Simulation summary

Compound	System	Theory	Remark	Result
an adlayer of NH3 on Si/Ti-terminated Ti5Si3(0001)	1.44 nm² cell	r2SCAN+rVV10//rev-vdW-DF2	not checked against measurements; run without spin, with rev-vdW-DF2's change with spin added	mean adsorption energy per adsorbate (negative if bound) (6.3 per nm²) -0.96 eV
DB_Ge (Ge2O back-bond configuration) with added F near the SiO2/Ge(001) interface	0.6 Å from interface 1 on the Ge side	r²SCAN	one site in one model; the site was built around H, so may be tight; a lower structure may be missing; not checked against measurements	binding energy (positive if bound) relative to a free F atom (charge 0 before and after) 5.05 eV; binding energy (positive if bound) relative to a free F atom (Fermi level at the VBM of Ge) 4.86 eV; binding energy (positive if bound) relative to a free F atom (Fermi level at mid-gap of Ge) 4.73 eV; binding energy (positive if bound) relative to a free F atom (Fermi level at the CBM of Ge) 4.59 eV
Pca21-phase ZrO2 doped with 6.25% Gd and 3.12% Si (cation-site basis) and containing 1.56% compensating O vacancies (O-site basis)	cell and ions relaxed to zero stress, single Zr29Gd2SiO63 SQS cell, single-domain state, 1 along the long axis, 3 along P measured from the fluorite phase	DFT-LDA	not checked against measurements; functionals disagree widely	piezoelectric constant e33 -1.06 C/m²
a-Al2O3 with a surface OH coverage of 7.2 per nm²	phenol adsorbed, in-plane cell area 1.11 nm², pressure of the gas 10 Pa	transition-state theory on optB88-vdW//r2SCAN+rVV10	not checked against measurements; includes a surface proton's move; one patch of a glass that a learned potential made; the slab has a lower form	log10 of the equilibrium fractional coverage by the intact molecule, ignoring reactions (250 °C) -1.4
NH adsorbed on N/Ti-terminated TiN(100)	-	optB88-vdW//rev-vdW-DF2	the same calculation in rev-vdW-DF2 missed its lab check	formation energy (against NH3(g) and H2(g)) 0.45 eV
gaseous RuCl(CO)4	name: tetracarbonylchlororuthenium	ωB97M-V//ωB97X-D3(BJ)	-	Ru 4d share of the orbital emptied by vertical ionization 44 %; C 2p share of the orbital emptied by vertical ionization 18 %; C 2s share of the orbital emptied by vertical ionization 13 %; Cl 3p share of the orbital emptied by vertical ionization 9 %; O 2p share of the orbital emptied by vertical ionization 8 %; share of the orbital emptied by vertical ionization that lies outside the free atoms' occupied shells 5 %
Lu-substituted wurtzite GaN (16.7% cation-site substitution)	(0001) thin film under -2% biaxial strain, one quasirandom Ga40Lu8N48 supercell	DFT-LDA	not checked against measurements	longitudinal sound speed along c at open circuit 6.90 km/s
bilayer of α-In2Se3-type Ga2Se3 (fourfold side down) on α-In2Se3-type Ga2Se3 (fourfold side up) in AcBbA BaAcB stacking	stacking notation starts at the bottom, capitals mark anions	optB86b-vdW	not checked against measurements	interlayer shear mode of rigid layers 11.4 cm-1; interlayer breathing mode of rigid layers 22.9 cm-1